Simulation summary

CsNaLiLaI6 (R3) by PBEsol -> V/N 41 Å3/atom
Ca2HfSe4 (I4/mmm) by PBEsol (remark: without LO-TO splitting) -> ω_max(Γ) 269 1/cm
RuPt3Cu2Al6 (I4mm) by PBEsol -> bulk modulus B 173 GPa
ZnAl2GeO6 (P-3m1) by rVV10 (remark: doubtful; without LO-TO splitting) -> ω_max(Γ) 862 1/cm